Simulation summary

At the r2SCAN level, a substitutional nitrogen impurity at the oxygen site (site 2 of 2) in Mo1 O6 Ta1 V2 in P1, #1 (substitution level 1/18) (remark: doubtful) shows a net spin moment of the cell of 8 μB and a largest spin moment on one atom of 2.096 μB.
At the AM05 level, a substitutional silver impurity at the silicon site in ε-cobalt monosilicide (substitution level 1/16) (remark: doubtful) shows a net spin moment of the cell of 0.005 μB and a largest spin moment on one atom of 0.002 μB.
According to PBEsol, Mn substituting for Fe (site 2 of 2) in LiFeO3 in P1 (1 in 6) (remark: not the ground state) has a net spin moment of the cell of 17 μB and a largest spin moment on one atom of 2.146 μB.
At the LDA level, a substitutional tin impurity at the arsenic site (site 4 of 8) in ordered In0.625Ga0.375As in Pm, #6 (substitution level 1/16) (remark: doubtful: the moment doesn't fit the electron count, so bands are partly filled on this k-mesh) shows a net spin moment of the cell of 0.527 μB and a largest spin moment on one atom of 0.074 μB.
At the PBEsol level, a neutral arsenic antisite on the zinc site in ordered LaCd0.5Zn0.5AsO in P-4m2, #115 (supercell size: 32 atoms) (remark: doubtful: the moment doesn't fit the electron count, so bands are partly filled on this k-mesh) shows a net spin moment of the cell of 0.778 μB and a largest spin moment on one atom of 0.186 μB.
At the HSE06 level, a neutral I vacancy in Mn2Cl2BrI in Cm (24-atom cell) shows a net spin moment of the cell of 1 μB and a largest spin moment on one atom of 4.629 μB.
According to PBEsol, a neutral lanthanum-site vacancy in rhombohedral perovskite lanthanum gallate (supercell size: 30 atoms) has a net spin moment of the cell of 2.998 μB and a largest spin moment on one atom of 0.377 μB.
At the TASK level, a neutral nitrogen-site vacancy in K2 N6 Ni1 O12 Sr1 in Fm-3, #202 (supercell size: 44 atoms) shows a net spin moment of the cell of 5 μB and a largest spin moment on one atom of 1.496 μB.